Simulation summary

C2H8NO2P (space group P2_1/c) by r2SCAN+rVV10 -> mean electron mass 0.89 electron masses
Rb3InOS2 (space group C2/m) by r2SCAN+rVV10 -> mean electron mass 0.37 electron masses
La2Ag4Ga3Sn (space group P-4m2) by r²SCAN -> permittivity at 633 nm (ε1) -6.6, permittivity at 633 nm (ε2) 15
Sr3SnRuO7 (space group I4mm) by r²SCAN -> states at the Fermi level per eV per atom of its element (Sr 4d) 0.025, states at the Fermi level per eV per atom of its element (Sn 5s) 0.001, states at the Fermi level per eV per atom of its element (Sn 5p) 0.003, states at the Fermi level per eV per atom of its element (Ru 4d) 1.48, states at the Fermi level per eV per atom of its element (O 2p) 0.094
BiCmO3 (space group C2/m) by r²SCAN -> distance to the next valence band of its spin 0.08 eV
Li3CoFeO5 (space group C2/m) by r2SCAN+U -> volume 8.3 Å³ per atom
AgTi(SO4)2 (space group C2/m) by r2SCAN+U -> shear modulus 19.8 GPa, Young's modulus 51.6 GPa, Poisson ratio 0.30, density 3.66 g/cm³, hydrostatic bulk modulus 28.4 GPa, universal anisotropy index 4.1
NbNi2B2 (space group Cmc2_1) by r²SCAN -> states at the Fermi level 0.51 per eV per atom